| Compound | System | Theory | Remark | Oxygen-17 quadrupolar coupling C_Q [MHz] | Asymmetry parameter of the nuclear quadrupole interaction |
|---|---|---|---|---|---|
| a-InGaZnO4 (cooling rate 3 K/ps) | O atom (bonded to 1 In and 2 Ga; 3.71 Å from the defect) at interstitial H (charge -1; as H on metal; nearest metals Zn at 1.8 Å, In at 1.9 Å, Zn at 2.5 Å, In at 3.4 Å and Zn at 3.5 Å) | r²SCAN | such values missed their lab check; a learned potential made the glass; usually not the lowest form at this charge; includes a lasting rearrangement of the glass | 4.10 | 0.47 |